Simulation summary

| compound | space group | case | theory | cleavage energy [J/m^2] |
|---|---|---|---|---|
| Ga2TeSe | P3m1 | sheet, 4 layers | PBE+D3(BJ) | 0.33 |